DFT results

diamond cubic elemental silicon (Fd-3m), Au_Si-Sn_Si, charge +1, spin 1, about C3v symmetry, nucleus: Si with 3 Si at 2.34 to 2.37 Å and 1 Sn at 2.54 Å, 4.24 Å from the atom with the most spin, mean of 3 alike by DD-PBE0 on HSE06 geometries (remark: the ground state is unsure) -> integrated spin magnetization in the atom's Voronoi volume 0.023 electrons
InAlP2 (P-4m2) doped with silicon to 3.4×10²⁰ cm⁻³ (3.12% of the aluminum sites), neutral dopants arranged periodically in an ordered alloy, cell fixed to the undoped r2SCAN cell by r2SCAN (remark: not checked against measurements) -> change in the Fermi level's height above the CBM on including SOC (rigid bands of the undoped host filled with as many electrons) 0.023 eV
4H-SiC (P63mc), Cl on C's site next to interstitial H, on the quasi-cubic site of C, net spin 0 μB at charge +2 and 1 μB at charge +1 by DD-r2SCAN (remark: such barriers missed their lab check, and real ones can be far lower) -> Marcus hole-capture barrier, q = +1 1.21 eV
surface Si vacancy on C11b WSi2(110) with Si/W termination, unreconstructed by PBEsol (remark: not checked against measurements; this ideal face wouldn't be stable in equilibrium; may not be converged with the cell's size) -> effective formation energy at 300 °C relative to the stoichiometric bulk crystal 1.48 eV
wurtzite aluminium nitride, Y_Al, charge +1, spin 1/2, about Cs symmetry, nucleus: N with 3 Al at 1.85 to 1.88 Å and 1 Y at 2.14 Å, 3.68 Å from the atom with the most spin, mean of 2 alike by PBEsol on HSE06 geometries -> ¹⁴N isotropic hyperfine coupling constant 0.76 MHz, ¹⁴N anisotropic hyperfine constant b (A∥ = a + 2b) 2.37 MHz, C_Q(¹⁴N) -0.82 MHz, integrated spin magnetization in the atom's Voronoi volume 0.051 electrons
rutile (titanium(IV) oxide), V_O, charge 0, spin 1, about C1 symmetry, nucleus: O with 3 Ti at 1.87 to 2.00 Å, 9.32 Å from the atom with the most spin by HSE06 -> isotropic part of the ¹⁷O hyperfine tensor 3.55 MHz, ¹⁷O anisotropic hfi parameter (A∥ − a)/2 -1.66 MHz, integrated spin magnetization in the atom's Voronoi volume 0.014 electrons, s contribution to the site's PAW-sphere spin magnetisation -0.001 electrons, PAW-sphere p spin population of the atom -0.010 electrons
reaction TiCpNCl3* → TiCpCl3* + N* on N/Ti-terminated TiN(100) by harmonic transition-state theory on rev-vdW-DF2 (remark: this method missed its lab check on barriers; an adsorbed state has a lower form, perhaps behind a barrier; no saddle was found on the path) -> log10 k_b (s⁻¹ per site, unit coverages) at 300 °C 9.0
uncovered (0001) face of cobalt, surface Co atom (bonded to 9 Co, and to O of the adsorbate; 0.2 Å above the adsorbate-free surface's top heavy atom) beside intact adsorbed BuOH, 1.19 nm⁻² coverage by r2SCAN+rVV10 -> shortest Co–Co bond length 2.48 Å, max. Co-Co bond distance 2.50 Å, Co–O(ads) bond length 2.12 Å
Cu (Fm-3m), Mn-Mn pair (Mn on Cu's site), 108-site supercell, 2.58 Å apart, on lattice sites 2.53 Å apart, sharing 4 host neighbours, antiparallel moments by r2SCAN -> μ(Mn) 3.88 μB
solid Lu(C14H26NO2)3 (C14H26NO2 has SMILES COCCN=C(C=C([O-])C(C)(C)C)C(C)(C)C), molecular crystal, space group P21/c, 4 formula units per primitive cell, hypothetical packing copied from the Er analogue by rev-vdW-DF2 (remark: this method missed its lab check on differences between like compounds; this functional's sublimation energies depend on the pseudopotentials) -> sublimation energy at 0 K without ZPE 190.4 kJ/mol, molar enthalpy of sublimation at T = 298 K, taken as the electronic sublimation energy minus 2RT 185.4 kJ/mol, cohesive energy of the crystal relative to unrelaxed molecules 200.3 kJ/mol, energy of the gas-phase optimised molecule relative to the isolated molecule in its crystal conformation -9.9 kJ/mol
amorphous SiO2 surface model (OH coverage = 4.1 nm⁻²), band of the bend of CH bonded to two C and Hf (mixed with the C-C stretch of CH bonded to two C and Hf; the 3rd highest in wavenumber of 6 such; 2 modes per cell) at the reacting site after the step O-H* + (O)2Hf(C5H5)(NMe2)* → (O)3Hf(C5H5)* + HNMe2 (earlier: HfCp(NMe2)3 binds at O-H and loses NMe2 as HNMe2, then the grafted group loses NMe2 as HNMe2 to another O-H), 1.5 nm² per periodic cell by r2SCAN+rVV10 (remark: one small patch, and a learned potential made the glass; the product may have lower forms) -> band composition (share of the assigned motion) 80 %
RhAl (Pm-3m), Bi on Rh's site by optB86b-vdW on r2SCAN geometries (remark: not checked against measurements; may not be converged with the cell's size) -> Bi impurity formation energy, referenced to bulk Bi and bulk Rh 6.27 eV
hcp Ru (11-24)[1-100] symmetric tilt grain boundary containing Ag, solute on the Ru site 1.8 Å away from the interface plane, boundary area of 0.65 nm² per solute atom by r2SCAN (remark: this method missed its lab check) -> segregation energy relative to a substitutional site in bulk Ru (negative = favorable segregation) -0.54 eV
polar orthorhombic (Pca21) Hf0.5Zr0.5O2 with Ba on 6.25% of the cation sites and Nb on 12.5% of the cation sites, stress-free, one Hf13Zr13Nb4Ba2O64 SQS, homogeneous ferroelectric reversal along the tetragonal-mediated path by r2SCAN+rVV10 (remark: this method missed its lab check; real films switch at far lower fields) -> intrinsic switching field from the maximum slope of the energy path, forward 12.0 MV/cm, E_c (intrinsic, max. path slope, backward) 12.4 MV/cm
Tl atom inserted into amorphous Al2O3, mean over the most stable site of each cell by r2SCAN+rVV10 on r2SCAN geometries (remark: not checked against measurements; a learned potential made the glass; charge or spin leaves the guest in some cells) -> trap level E_t − E_v (0/+1) 3.98 eV
monoclinic HfO2 (P21/c), Nb on Hf's site next to interstitial H, charge -1, spin 1/2, about C1 symmetry, nucleus: Hf with 7 O at 2.07 to 2.26 Å, 3.5 Å from the atom with the most spin by r2SCAN on HSE06 geometries -> integrated spin magnetization in the atom's Voronoi volume 0.005 electrons